Computed values

With HSE06 on r2SCAN geometries, we obtain for an In atom (bonded to 5 O; 3.18 Å from the defect) at interstitial H (charge -1; as H on metal; nearest metals In at 1.9 Å, In at 2.3 Å, Ga at 3.2 Å, In at 3.2 Å and In at 3.3 Å) in amorphous InGaZnO4 of low density (5.53 g/cm³) (remark: such values missed their lab check, which had only other elements; a learned potential made the glass; usually not the lowest form at this charge) a ¹¹⁵In NQCC (C_Q) of -136 MHz.